Simulation summary

According to HSE06 on r²SCAN geometries, a Zn atom (bonded to 4 O; 3.82 Å from the defect) at an O vacancy holding two H (charge 0; as two H on metals; the missing O was bonded to 2 In and 1 Ga; nearest metals In at 1.8 Å, Ga at 1.8 Å, In at 2.3 Å, Ga at 3.1 Å and Ga at 3.2 Å) in a-InGaZnO (In:Ga:Zn = 1:3:2) (remark: such values missed their lab check; a learned potential made the glass) has a nuclear quadrupole coupling constant C_Q of ⁶⁷Zn of 22.3 MHz.
At the DFT-PBEsol level, RuAl (CsCl prototype), Σ3 (112)[1-10] symmetric tilt grain boundary, Ni on Al site (solute concentration at the boundary of 1 atom/0.87 nm²) (remark: not checked against measurements; a lower, rearranged form isn't counted) shows a minimum segregation energy over all sites, relative to a substitutional site in bulk RuAl (negative if bound) of -0.26 eV.
At the HSE06 ΔSCF on r²SCAN+rVV10 geometries level, a Br atom (no bond to the surface; accepting 3 H bonds from N) of reacted HBr (split into Br (with no bond to the surface) and H (on N)) on AlN(0001) with 75% NH₂ and 25% NH₃ on the top-layer Al sites (1.00 nm⁻² coverage) (remark: its lab check passed, but had no case like this; the slab has an unscreened polarization field; the slab's own field lowers the top's lines by roughly 0.55 eV against the substrate's; other products may be lower) shows a Br 3d5/2 BE (vs. E_vac of the adsorbate-free surface, one-point calibration to experiment) of 71.11 eV.
According to transition-state theory on r²SCAN+rVV10, one NH3 molecule in densified amorphous SiO₂ network (one amorphous cell, at its Si6O6 ring bottleneck, nearest atom 2.05 Å from the center in the gas-free matrix, minimum penetrant–matrix distance H–O 1.70 Å) (remark: not checked against measurements; the glass is a bond-switching model; a lower path may be missing; uncertain by an order of magnitude or more; a real film may be far more permeable) has a log10 of that cell's dilute-gas permeability in mol/(m s Pa) at 200 °C of -36.6, a log10 of that cell's dilute-gas permeability in mol/(m s Pa) at 400 °C of -30.6 and a log10 of that cell's dilute-gas permeability in mol/(m s Pa) at 900 °C of -24.4.
According to transition-state theory on PBEsol with r²SCAN+rVV10's prefactor, an isolated Cu adatom on Mo(110) with 25% Zr in the top layer (remark: not checked against measurements; the added element's arrangement is assumed) has a k_hop per path along the easiest direction (T = 25 °C) of 8.4 s⁻¹, a k_hop per path along the easiest direction (T = 100 °C) of 1800 s⁻¹, a k_hop per path along the easiest direction (T = 250 °C) of 780000 s⁻¹ and a k_hop per path along the easiest direction (T = 400 °C) of 2.3e+07 s⁻¹.
At the rev-vdW-DF2 level, the band of the Ge-Cl stretch of Cl bonded to Ge (one mode per cell) at the reacting site after the step SiH3Cl(g) → SiH3* + Cl* (at neighbouring atoms of two dimers in one row (bare Ge and bare Ge)) on H/Si(001)-(2×1) (fully covered apart from the reacting sites) (cell area 2.4 nm²) (remark: not checked against measurements; the product may have lower forms) shows an IR band intensity per simulation cell (electric field along the surface normal) of 12 km/mol.
At the r²SCAN-D4//rev-vdW-DF2 level, the process 1/4 Ta₄Cl₁₆F₄ (solid) → TaCl₄F (gas) (crystalline molecular solid, I-4 symmetry, primitive-cell Z = 1) (remark: the same calculation in rev-vdW-DF2 missed its lab check on differences between like compounds) shows a sublimation energy excluding zero-point and thermal contributions of 88.1 kJ mol⁻¹ and a Δ_subH at 298 K of 83.5 kJ mol⁻¹.
According to PBEsol ΔSCF on r²SCAN+rVV10 geometries, a surface Ti atom (bonded to 5 N, and to Cl of the adsorbate; 0.1 Å below the adsorbate-free surface's top heavy atom; one of 4 alike) beside intact adsorbed SiCl4 on bare TiN(100) surface (0.86 nm⁻² coverage) (remark: its lab check passed, but had no case like this; its calibration, in a metal, may not carry over; at best metastable, as a reacted form is lower) has a Ti 2p3/2 core-level binding energy relative to EF (calibrated against one experimental peak) of 454.77 eV.
At the DFT-r2SCAN level, interstitial C at the metastable form of the coincidence interface of Al3Sc(111) with N-terminated wurtzite AlN(000-1) (solute coverage 1 atom per 1.16 nm², 4:13 coincidence cell, 13.9° rotation, AlN strained 3.2% and 3.2%) (remark: this method missed its lab check; an idealized interface, with no sites tried inside the AlN; the clean interface may be only metastable; the conductor would break within itself first; the fracture surfaces are metastable; includes a transfer of charge that parted faces wouldn't have) shows a Rice-Wang embrittlement energy per solute atom, signed negative for embrittlers and positive for cohesion enhancers, solute ending up on the AlN fracture surface of -0.35 eV and a segregation-induced change in W_sep per unit area (solute staying on the AlN fracture surface) of -0.05 J/m^2.
According to ωB97M-V/SMD//B3LYP-D4, the first transition state in the aqueous cleavage of the Ge-Ge bond of GeH(OH)2-GeH3 (a cluster model of germanium) by water (3 further explicit waters, in pure water, direct path with no adduct; at this point: Ge-O forms, Ge-Ge breaks and H transfer) has a Wiberg bond order between the central Ge and the leaving Ge of 0.17, a central Ge atomic charge (IAO) of 1.45 e, an IAO charge on the leaving Ge of -0.38 e and a WBI(Ge–O, forming) of 0.69.
At the DFT-PBEsol level, a 4-atom Ti cluster on a free monolayer of MoS2, with one top S in 16 missing (unreacted with the surface) (remark: the same calculation in r2SCAN+rVV10 missed its lab check; rests on an intact structure that is metastable against reacting with the surface; the flat form isn't level) shows an energy of the heaped or upright form less the flat-lying form of 1.22 eV.
At the r²SCAN-D4//PBE0-D3(BJ) level, the gas-phase reaction SbBr → Sb + Br shows a bond dissociation enthalpy at 298 K of 267.0 kJ mol⁻¹.